DFT results

Al1 B2 P2 Sb1 in P3m1 was studied in PET-OMat-S (machine-learned potential), where its C44 equals 61.42 GPa, its Voigt-Reuss-Hill Poisson ratio ν_VRH equals 0.227, its theoretical Vickers hardness (Hv, empirical model) equals 10.09 GPa, its polycrystalline longitudinal elastic wave velocity vl equals 7.064 km s⁻¹, its transverse wave speed cT in a polycrystalline solid equals 4.200 km s⁻¹ and its Debye temperature derived from elastic moduli equals 538.6 K.